an isolated neutral Cl–Se atom pair (lowest electronic state found, relative to the separate atoms) was studied in scalar-relativistic PBE0 (remark: not checked against measurements), where its pair interaction energy at an interatomic distance of 1.8 Å equals -1.263 eV and its pair interaction energy at an interatomic distance of 2 Å equals -2.687 eV.
Within scalar-relativistic ωB97M-V, an isolated neutral In–I atom pair (lowest electronic state found, relative to the separate atoms) (remark: not checked against measurements) is found to have a pair interaction energy at an interatomic distance of 0.8 Å of 743.9 eV, a pair interaction energy at an interatomic distance of 0.9 Å of 475.3 eV, a pair interaction energy at an interatomic distance of 1 Å of 301.4 eV, a pair interaction energy at an interatomic distance of 1.1 Å of 192.5 eV, a pair interaction energy at an interatomic distance of 1.2 Å of 124.8 eV and a pair interaction energy at an interatomic distance of 1.3 Å of 82.18 eV.
an isolated neutral C–Zr atom pair (lowest electronic state found, relative to the separate atoms) was studied in scalar-relativistic MP2 (remark: not checked against measurements), where its pair interaction energy at an interatomic distance of 0.125 Å equals 11119.0 eV, its pair interaction energy at an interatomic distance of 0.15 Å equals 8022.7 eV, its pair interaction energy at an interatomic distance of 0.2 Å equals 4681.8 eV, its pair interaction energy at an interatomic distance of 0.25 Å equals 3038.0 eV, its pair interaction energy at an interatomic distance of 0.3 Å equals 2034.2 eV and its pair interaction energy at an interatomic distance of 0.35 Å equals 1393.0 eV.
an isolated neutral Pd–Pt atom pair (lowest electronic state found, relative to the separate atoms) was studied in scalar-relativistic LDA (remark: not checked against measurements; lacks spin-orbit coupling, which matters here), where its pair interaction energy at an interatomic distance of 1.1 Å equals 162.3 eV, its pair interaction energy at an interatomic distance of 1.2 Å equals 102.4 eV, its pair interaction energy at an interatomic distance of 1.3 Å equals 63.80 eV, its pair interaction energy at an interatomic distance of 1.4 Å equals 39.08 eV, its pair interaction energy at an interatomic distance of 1.5 Å equals 23.14 eV and its pair interaction energy at an interatomic distance of 1.6 Å equals 12.89 eV.